Computed values

formula	symmetry	case	theory	remark	result
Cu3Pd	No. 139	(100) face, 7.4-Å-thick slab	HISS+SOC	doubtful: the k-mesh, or the interpolation on it, may be too coarse	work function 4.63 eV
W2VSi6	No. 139	Nb(V), 1-in-4 replacement	DFT-PBEsol	-	substitution energy 0.04 eV
RhRuHf2	No. 225	H(i)⁰, 32-atom simulation cell	DFT-HSE06	-	density of states within about 0.4 eV of the Fermi level 0.567 states/eV per atom
Ir5Ru9	No. 156	Cu(Ir) (site 2 of 5), doped with 6.67% copper	r2SCAN+D3(BJ)+SOC	-	density of states within about 0.4 eV of the Fermi level 0.862 states/eV per atom
VTiC	No. 119	Vac(C)⁰ (next to 2 Ti and 4 V), 30-atom supercell, referenced to the pure elements	r2SCAN+D3(BJ)-ATM	-	formation energy 2.65 eV
AlLa2Si	No. 26	-	DFT-r2SCAN	-	lattice constant a 4.160 Å; lattice constant b 6.151 Å; lattice constant c 8.626 Å
NbRbI6	No. 148	-	sX-LDA	doubtful	electron effective mass 0.82 electron masses
CuAu6V	No. 47	neutral vanadium-on-copper antisite defect, 32-atom supercell, referenced to the pure elements	PET-OMat-S (machine-learned potential)	-	formation energy 0.61 eV
T′-lanthanum cuprate	No. 139	-	DFT-HSE06	-	density of states within about 0.4 eV of the Fermi level 0.094 states/eV per atom
Ta2VO6	P-31m	neutral O vacancy, 27-atom cell	PBEsol+DMFT	-	largest lasting moment of a d shell in the paramagnet 2.985 μB; largest instantaneous moment of a d shell 3.065 μB
Pt3U	No. 194	(0001) face, 7.4-Å-thick slab	PBEsol+SOC	-	work function 4.48 eV
Fe4NbTi	No. 216	Nb(Ti)⁰, 24-atom simulation cell	DFT-r2SCAN	doubtful	density of states within about 0.4 eV of the Fermi level 0.887 states/eV per atom; spin polarisation near the Fermi level 10.45 %; net spin moment of the cell 31.22 μB; largest spin moment on one atom 2.477 μB